Simulation summary

SrAg2F4 (space group P4/mmm) by r2SCAN+rVV10 => formation energy -2.47 eV per atom
Li4InO2 (space group P3m1) by r²SCAN => formation energy -1.55 eV per atom
CaMo3P (space group P-6m2) by r²SCAN => formation energy -0.43 eV per atom
VNiC (space group Pmma) by r²SCAN => formation energy -0.34 eV per atom